When Ga3AuBa (I4mm) is calculated with DFT-PBEsol, the lowest optical phonon frequency at Γ (imaginary shown as negative) is 67.23 cm^-1, the basal-plane resistivity due to electron-phonon scattering at room temperature is 18.67 uOhm cm, the phonon-limited resistivity along the c axis at room temperature is 30.59 uOhm cm, the electron-phonon interaction constant lambda is 0.511 and the mean free path le of conduction electrons at room temperature is 7.130 nm.

When B3As2Sb (P-4m2) is calculated with PET-MAD-S 1.6 (machine-learned potential), the volume is 15 Å3/atom.

When NiCo3V2 (Cmmm) (at 5 GPa) is calculated with DFT-PBEsol, the volume is 11 Å3/atom.

We ran DFT (r2SCAN) on Al2Sc2Y3N7 (I4/mmm) and found that its calculated minimum vertical band gap is 0.560 eV.

We ran DFT-PBEsol on SrPdCu2 (R-3m) (remark: without LO-TO splitting) and found that its highest-frequency Γ mode without LO–TO splitting is 229 cm^-1.

We ran DFT (r2SCAN) on Zn2HgSe3 (Imm2) and found that its E_form is -0.6 eV per atom.

We ran N12 on HfPdGe2 (P4/mmm) and found that its D(E) averaged from about 0.2 eV below to about 0.2 eV above EF is 0.497 states/eV per atom and its average band velocity magnitude at EF is 5.682 10⁵ m/s.

When AlMoC (P4/nmm) is calculated with hybrid DFT (HSE06) (remark: doubtful: it includes the strain energy of another functional's geometry), the E_form is 0.1 eV per atom.

When ordered Cd0.25Mg0.75Se0.75Te0.25 (R3m) is calculated with DFT-PBEsol, the elastic tensor component C13 is 31.75 GPa, the elastic tensor component C33 is 72.42 GPa, the elastic tensor component C44 is 12.28 GPa, the Voigt-Reuss-Hill Poisson ratio ν_VRH is 0.359, the vL (polycrystal) is 3.977 km/s and the polycrystalline transverse sound velocity is 1.867 km/s.

When Ag3Si (Pmm2) is calculated with HISS, the volume is 17 Å3/atom.

When ZnO is calculated with DFT (r2SCAN) (remark: doubtful), the average κL at room temperature is 49.59 W/mK, the κL (⊥ c, 300 K) is 47.90 W/mK and the average κL at room temperature (isotopically pure) is 55.06 W/mK. Experiment gives it a thermal conductivity of 0.54 W/(cm K) (wurtzite, 300 K) and a thermal conductivity of 60 W/(m K) (wurtzite, in the basal plane).

We ran MACE-MPA-0 (machine-learned potential) on RuVNbC (P-3m1) and found that its E_form is -0.4 eV per atom.

We ran DFT (r2SCAN) on Ba2GeO4 (I4/mmm) (+2% uniaxial strain along [001], other dimensions held) and found that its total energy per atom referenced to zero strain is 2.817 meV atom⁻¹ and its longitudinal stress in uniaxial tension (+) or compression (−) is 2.855 GPa.

When AlGa2AsSb2 (I-4m2) (-2% uniaxial strain along [110]) is calculated with hybrid DFT (HSE06), the calculated band gap is 0.0 eV.

When Y4AuZn (P4/mmm) is calculated with DFT (LDA), the volume is 24 Å3/atom.

We ran CHGNet 0.3.0 (machine-learned potential) on Al3In3NP5 (P3m1) (+0.5% uniaxial strain along [1-100]) and found that its volume is 22 Å3/atom.